Computed values

Ba₂CN₂BrI (Cm, monoclinic), at p = 3 GPa; SOGGA; computed E_gap 3.7 eV
PdIrGe (P6₃mc, hexagonal); PET-OMat-S (machine-learned potential) (remark: without LO-TO splitting); ω_max(Γ) 231 cm-1
alpha-RbN3 (I4/mcm); vdW-DF-cx; computed smallest direct gap 4.093 eV
TaSi4C5 (Cm); DFT (PBEsol); density of electronic states g(E) within roughly 0.2 eV on either side of the Fermi level 0.240 states/eV per atom